Calculated properties

With r2SCAN+rVV10, we obtain for the reaction O-H* + HfCl4 → O-HfCl3* + HCl at a full inhibitor layer of 3-hexyne (bound by hexyne + H* → C6H11*; 2.7 per nm²), less one molecule per cell, on a-WO₃ with 4.1 OH/nm² (W native oxide model) (surface cell area 1.46 nm²) (remark: one patch of a glass that a learned potential made) a H–Cl distance of the forming or breaking bond in the activated complex of 1.30 Å, a Hf–O distance of the forming or breaking bond in the activated complex of 2.11 Å, an O–H distance of the forming or breaking bond in the activated complex of 2.21 Å and a Hf–Cl distance of the forming or breaking bond in the activated complex of 2.87 Å.